crystal & case & functional & remark & result \\
\hline
amorphous SrTiO3 & reaction Ti-O + H2O → Ti-OH + H-O of one molecule with one Ti-O bond, at one 1.76 Å bond picked for a low transition state, with the attacked Ti bonded to 5 O, and the leaving O to 1 Ti and 2 Sr at angles of 96° and 141° to the bond, before the molecule comes & r2SCAN+rVV10 & a learned potential made the glass & partial charge of the attacked titanium from Bader analysis 2.22 e; q$_{Bader}$(leaving O) -1.22 e \\
amorphous TiO2 & reaction Ti-O + HF → Ti-F + H-O of one molecule with one Ti-O bond, at one 1.79 Å bond picked for a low product, with the attacked Ti bonded to 5 O, and the leaving O to 2 Ti at an angle of 138° to the bond, at the transition state & r2SCAN+rVV10 & a learned potential made the glass; other bonds change too; the attacked bond doesn't fully break & partial charge of the attacked titanium from Bader analysis 2.32 e; q$_{Bader}$(leaving O) -1.18 e; Bader charge on the F atom of the molecule -0.74 e; Bader charge on the transferred H atom 0.66 e \\
amorphous-phase TiSi$_2$O$_6$ & reaction Ti-O + H2O → Ti-OH + H-O of one molecule with one Ti-O bond, at one 1.81 Å bond picked as typical, with the attacked Ti bonded to 4 O, and the leaving O to 1 Si and 1 Ti at an angle of 155° to the bond, before the molecule comes & r2SCAN+rVV10 & a learned potential made the glass & partial charge of the attacked titanium from Bader analysis 2.31 e; q$_{Bader}$(leaving O) -1.40 e \\